RbMg4P2As (P4/mmm), neutral Mg vacancy, 32-atom cell | DFT-PBEsol (remark: doubtful: the moment doesn't fit the electron count, so bands are partly filled on this k-mesh) | net spin magnetic moment per cell 0.688 μB | largest local spin magnetic moment μ_spin 0.142 μB
orthorhombic Al₄NP₂As (Pmm2) | PET-OMAD-S (machine-learned potential) | average volume per atom 17.9 Å³ per atom
PdRhLaSbAs, film, in (100) orientation,, about 9 Å thick (on the ordered crystal's own axes), with Cu for the outermost Rh | HSE03 | calculated E_gap 0.00 eV
Mg4Ag3 (R-3), neutral Ag-on-Mg antisite (next to 6 Ag and 2 Mg), 28-atom cell, Ag-rich | PET-OMat-S (machine-learned potential) | E_form -0.25 eV
orthorhombic MgTe (Cmc2₁) | DFT-PBEsol | conduction-band effective mass 0.17 m0
orthorhombic Ir₂CoMoTi₂Si₃ (Amm2) | PET-OMat-S (machine-learned potential) | average volume per atom 14.0 Å³ per atom
Hg2PoTe (P4/mmm), As substituting for Po, 1 in 8 | optB88-vdW (remark: doubtful: it includes the strain energy of another functional's geometry) | ΔE_sub 0.72 eV
orthorhombic Al₅CuRh₆ (010) (Cmmm), 18.8 Å film | SOGGA | work function 4.88 eV
tetragonal Pt₃Co₂ (I4/mmm) | MEAM (force field) | bulk modulus B0 239 GPa
monoclinic In₂Co₃O₈ (110) (C2/m), 9.9 Å film | DFT (r2SCAN) | surface formation energy 1.42 J/m²
orthorhombic CuNi₂Ti (001) (Pmmn), 8.7 Å film | DFT (r2SCAN) | surface formation energy 2.20 J/m²
cubic TiMnF₆ (Fm3̄m), Cl at the F position (Cl_F), 1 in 24 | DFT (r2SCAN) | net spin magnetic moment per cell 20 μB | largest local spin magnetic moment μ_spin 4.387 μB